Calculated properties

Compound; Space group; Case; Functional; Remark; Substitution energy [eV]
L10 PtNi; #123; Ru_Ni, 1 of 16 replaced; DFT (PBEsol); -; 0.38
IrMgSrGe2; #119; Sb_Ge, 1 of 10 replaced; vdW-DF2; doubtful: it includes the strain energy of another functional's geometry; 0.14
zinc blende gallium(III) arsenide; #216; P_Ga, 1 of 16 replaced; r2SCAN+D3(BJ)-ATM; -; 2.92
VW2GeSi5; I4mm; Mo substituting for V, 1 in 4; HSE06 hybrid DFT; -; -0.12
CaCd2; P63/mmc; Na substituting for Ca, 1 in 12; DFT (PBEsol); -; 0.73
In3ScY2Se6; #12; Cd_In (site 2 of 2), 1 of 12 replaced; MS1; doubtful: it includes the strain energy of another functional's geometry; 0.75
Ta5Si3 (pentatantalum trisilicide); #69; Pt_Si (10-fold site), 1 of 12 replaced; DFT (PBEsol); doubtful; 0.26
KNbO3 (potassium niobium oxide); #6; Rh_Nb, 1 of 6 replaced; r2SCAN meta-GGA; -; 8.93
Mg5Si3; #69; Al_Si (5-fold site), 1 of 12 replaced; DFT-LDA; -; 0.69
LiC2HO2; #2; N_O (site 2 of 2), 1 of 16 replaced; r2SCAN meta-GGA; -; 4.30
ZnCd2Mg2S5; #44; Cl_S (site 5 of 5), 1 of 15 replaced; r2SCAN meta-GGA; -; 1.32
CaLiSb; #62; Ni_Li, 1 of 8 replaced; vdW-DF; doubtful: it includes the strain energy of another functional's geometry; 1.76